DFT results

GaN in P63mc, F on N's site at the perfect basal screw dislocation, Burgers vector 1/3⟨11-20⟩, line along ⟨11-20⟩, core structure: shuffle set, in the middle of a six-membered ring, one defect per 12.7 Å of line; r2SCAN; shortest interatomic distance from F in the bulk crystal (charge state +2): 2.19 Å; Lowdin charge of F, bulk defect in charge state +2: -0.41 e
Au in Fm3̄m, F interstitial at the 60° 1/2⟨110⟩ dislocation, Burgers vector b = 1/2⟨110⟩, ξ = ⟨110⟩, glide on (111), linear defect density of 1 per 8.7 Å; PBEsol; bulk value of the shortest F bond length: 2.20 Å; Lowdin charge of F, bulk: -0.61 e
Ge in Fd3̄m, F_i at the core of the undissociated screw dislocation, Burgers vector 1/2⟨110⟩, line along ⟨110⟩, core structure: glide set, reconstructed with a double period, one defect per 16.1 Å of line; r2SCAN; nearest-neighbor distance of F at the dislocation core, charge state +1: 2.01 Å; Löwdin charge on F at the dislocation core in charge state +1: -0.46 e; core-centre distance of the minimum-energy site, charge +1: 0.4 Å; excess Voronoi cell volume in the defect-free core at its preferred segregation site (charge state +1): 3.5 %